With HSE06, we obtain for lithium on a lattice site in cubic diamond (C) (defect charge -1, total spin 1, approximate point group Cs) (remark: such values missed their lab check; not corrected for spin contamination; D's sign means little) a zero-field splitting D (spin-spin part only) of 2447 MHz and a size of the zero-field splitting E (spin-spin part only) of 725 MHz.
Calculations on a scandium–carbon defect pair (Sc_{Hf}–C_{O}) in monoclinic HfO2 (defect charge +1, spin quantum number 1, O lattice site coordinated to 3 Hf, ⟨d⟩ = 2.08 Å, point symmetry approx. C1) with r2SCAN on HSE06 geometries (remark: such values missed their lab check; the ground state is unsure; not corrected for spin contamination) yield a zero-field splitting D (spin-spin part only) of 17188 MHz and a size of the zero-field splitting E (spin-spin part only) of 159 MHz.
Calculations on Ga on In's site next to N on O's site in bixbyite In2O3 (Ia-3) (charge +3, spin 1, on the In site with 6 O at a mean 2.19 Å, about C1 symmetry) with HSE06 (remark: such values missed their lab check; the ground state is unsure; not corrected for spin contamination) yield a zero-field splitting D (spin-spin part only) of 32944 MHz and a size of the zero-field splitting E (spin-spin part only) of 190 MHz.
With HSE06, we obtain for a silicon self-interstitial in 3C-SiC (F-43m) (3C host, spin-1 defect in charge state +2, symmetry close to C_3v) (remark: such values missed their lab check; the ground state is unsure; the cell is far too small for this state; not corrected for spin contamination; values under 150 MHz may be the supercell's) a zero-field splitting D (spin-spin part only) of 7 MHz and a size of the zero-field splitting E (spin-spin part only) of 0.00 MHz.